Formula & Space group & System & experimental value & Method & Remark & Result \\
\hline
rocksalt AlN & - & - & AlN (hexagonal, P63mc): formation enthalpy = -318 kJ/mol (298.15 K) & rSCAN & - & formation energy per atom -1.46 eV atom⁻¹ \\
SnGe & F222 & -1.2% biaxial strain in the (100) plane & - & PET-MAD-S 1.6 (machine-learned potential) & - & strain-induced change in total energy 2.469 meV per atom; mean in-plane normal stress in the tension-positive convention -1.404 GPa \\
ordered Sn$_{0.1}$Si$_{0.4}$Ge$_{0.5}$ & I-4m2 & under biaxial strain of -3.6% in the (001) plane, other dimensions fixed & - & GFN1-xTB (tight binding) & - & strain-induced change in total energy 35.97 meV per atom; mean in-plane normal stress in the tension-positive convention -7.272 GPa \\
Mg$_3$CdZn$_2$O$_6$ & Cm & biaxially strained by -1% in the (001) plane & - & PBE & - & longest O bond length in the first coordination shell 2.211 angstrom; out-of-plane strain normal to (001) 1.069 % \\
Ba$_2$YNbO$_6$ & Fm-3m & +1.8% shear, axes [110] and [001] & - & PBEsol & - & strain-induced change in total energy 1.005 meV per atom; tangential stress 1.187 GPa \\
ScTaBi$_2$Cl$_2$ & P2/m & - & - & r²SCAN+D3(BJ) & - & mean density of states in a window of roughly ±0.2 eV centred on E$_F$ 0.378 states/eV per atom \\
O3-NaScO2 & R-3m & +4.5% biaxial strain in the (0001) plane, other dimensions held & - & PBEsol & - & avg. NN distance r$_{NN}$ 2.262 angstrom; shortest Sc–neighbor distance in the first coordination shell 2.179 angstrom; longest Sc bond length in the first coordination shell 2.179 angstrom \\
ZrNbCN & P4/mmm & biaxially strained by +0.5% in the (001) plane & - & PET-OMat-S (machine-learned potential) & - & strain-induced change in total energy 1.069 meV per atom; mean in-plane normal stress in the tension-positive convention 2.852 GPa \\
CoPt$_2$Cu & P-6m2 & - & - & r2SCAN & - & mean density of states in a window of roughly ±0.2 eV centred on E$_F$ 0.854 states/eV per atom; mean Fermi velocity ⟨v$_F$⟩ 4.437 10⁵ m/s; electron spin polarization in an energy window around E$_F$ -56.68 %; largest on-site spin moment 2.180 Bohr magnetons \\
beta-brass (CuZn) & Pm-3m & - & - & SCAN & - & mean density of states in a window of roughly ±0.4 eV centred on E$_F$ 0.242 states/eV per atom \\
CaMg5SnGeO2 & Amm2 & - & - & optB88-vdW & - & formation energy per atom -1.36 eV atom⁻¹ \\
HfSSe & P3m1 & at 0.5 gigapascals & - & PBE+D3(BJ) & - & unit cell dimension a 3.647 angstrom; c 5.871 angstrom; density 7.111 g/cm3; avg. NN distance r$_{NN}$ 2.575 angstrom; shortest Hf–neighbor distance in the first coordination shell 2.531 angstrom; longest Hf bond length in the first coordination shell 2.664 angstrom \\
ScIn$_2$BN$_4$ & Pm & - & - & BLYP & - & m$_h$* (harmonic average over directions) 0.818 m₀ \\
ZrCoBi & F-43m & -1.5% uniaxial strain along [110] & - & LDA & without LO-TO splitting & highest optical phonon frequency at Γ 236 cm^-1 \\
K4SnS4 & P-43m & -0.75% biaxial strain in the (001) plane & - & PBE & doubtful & m$_h$* (harmonic average over directions) 6.022 m₀ \\
YMnWO$_6$ & C2/c & - & - & r2SCAN & - & magnetic moment per atom 0.44 μB/atom \\
CdPb$_4$Se$_5$ & I-4m2 & - & - & r2SCAN & - & calculated energy band gap 0.77 eV \\
TiRu$_3$Al$_2$ & P-3m1 & - & - & PBE & - & mean density of states in a window of roughly ±0.2 eV centred on E$_F$ 0.616 states/eV per atom; unscreened plasma energy averaged over polarisation directions 4.445 eV; unscreened plasma energy in the basal plane 4.608 eV; intraband plasma frequency ω$_p$ (E ∥ c) 4.099 eV; ρ$_{0λ}$ averaged over transport directions 10.77 10⁻¹⁶ Ω m²; resistivity–mean free path product in the basal plane 10.38 10⁻¹⁶ Ω m² \\
Mg$_2$SnO$_4$ & Pbam & - & - & PBE & - & lowest ω$_{opt}$(Γ) (< 0 if imaginary) 93.37 cm^-1; relative permittivity ε$_r$ (electronic contribution, averaged over directions) 3.597; mean long-wavelength refractive index 1.897 \\
MoS$_2$ & - & 2D form & - & LDA & - & EA 4.16 eV \\
MgZnSe2 & P3m1 & +2.25% uniaxial strain along [0001] & - & PBEsol & without LO-TO splitting & highest optical phonon frequency at Γ 285 cm^-1 \\
AlPO$_4$ & I-4 & biaxially strained by -1.5% in the (001) plane & - & GLLB-SC & doubtful & m$_h$* (harmonic average over directions) 7.389 m₀ \\
ordered In$_{0.75}$Ga$_{0.25}$N & R3m & - & - & PET-OMat-S (machine-learned potential) & without LO-TO splitting & highest optical phonon frequency at Γ 620 cm^-1 \\
Sn$_2$GeSe$_6$ & - & 2D form, strained +1.5% along both in-plane axes & - & HSE06@PBE & - & EA 5.28 eV \\
GeSb & P6$_3$/mmc & - & - & PBE & doubtful & E − E$_{rocksalt}$ 28.09 meV per atom \\
SrGaGeH & P3m1 & - & - & PBE & - & arithmetic mean of the Voigt and Reuss shear moduli 35.91 GPa; VRH Young's modulus 84.98 GPa; elastic constant C$_{11}$ 119.5 GPa; elastic constant C$_{12}$ 28.26 GPa; elastic constant C$_{13}$ 17.64 GPa \\
Hf$_6$ZrTaN$_8$ & Fmm2 & biaxially strained by +2% in the (100) plane & - & PBEsol & - & average volume per atom 11.6 Å3/atom \\
SbSeBr & Pnma & in the unit cell of SbSBr & - & PET-OMat-S+D3(BJ) (machine-learned potential) & without LO-TO splitting & highest optical phonon frequency at Γ 216 cm^-1 \\
Mn$_2$CoAgSb$_2$ & R3m & - & - & vdW-DF-C09 & - & mean density of states in a window of roughly ±0.2 eV centred on E$_F$ 0.342 states/eV per atom; electron spin polarization in an energy window around E$_F$ 74.20 %; largest on-site spin moment 4.044 Bohr magnetons \\
cubic perovskite KMnF3 & Pm-3m & spins alternating (111) planes & KMnF3 (perovskite, Pm-3m): ordered moment = 5 μB (for Mn) & PBE & - & largest on-site spin moment 4.807 Bohr magnetons \\
ZrW & Cmmm & - & - & LDA & - & mean density of states in a window of roughly ±0.2 eV centred on E$_F$ 1.147 states/eV per atom; mean Fermi velocity ⟨v$_F$⟩ 5.421 10⁵ m/s \\
ordered Mg$_{0.4}$Cd$_{0.4}$Hg$_{0.2}$S & P3m1 & - & - & PET-OMat-S (machine-learned potential) & - & lowest ω$_{opt}$(Γ) (< 0 if imaginary) 17.94 cm^-1 \\